First-principles data

YZrCoNiAl in Pmm2, 2/2 superlattice / r2SCAN / average bond length from Ni to its 10 closest atoms 2.740 Å
La2NiPtCu4 in Pc, 2/2 superlattice / r2SCAN / average bond length from Ni to its 10 closest atoms 2.732 Å / average bond length from Pt to its 10 closest atoms 2.786 Å